First-principles data

## trigonal hafnium molybdenum carbide HfMoC in P3m1, No. 156
RPBE results
electronic DOS in a window of about ±0.4 eV centered on the Fermi energy: 0.610 states/eV per atom

## triclinic intermetallic MgZnCd₃In₃ in P1, No. 1
DFT-PBEsol results
electronic DOS in a window of about ±0.4 eV centered on the Fermi energy: 0.363 states/eV per atom

## trigonal niobium rhenium silicide NbReSi in P31m, No. 157, neutral rhenium antisite on the silicon site (Re_{Si}) (6-fold site), supercell of 27 atoms
DFT-PBE results
electronic DOS in a window of about ±0.4 eV centered on the Fermi energy: 0.578 states/eV per atom

## hexagonal Zr₂Mo₂C₃Si in P6₃mc, No. 186, substitutional aluminum impurity at the silicon site (Al_{Si}), 25% Al-doped
DFT-PBEsol results
electronic DOS in a window of about ±0.4 eV centered on the Fermi energy: 0.356 states/eV per atom